Calculated properties

SiClF2* → SiF2* + Cl* on Si-terminated ZrSi2(021) (c < a < b) by harmonic transition-state theory on RPBE//rev-vdW-DF2 → log10 of the forward rate constant in s⁻¹ (200 °C) 5.1, log10 of the forward rate constant in s⁻¹ (300 °C) 6.3, log10 of the forward rate constant in s⁻¹ (400 °C) 7.2, log10 of the backward rate constant in s⁻¹ (300 °C, per site at unit coverages) 1.7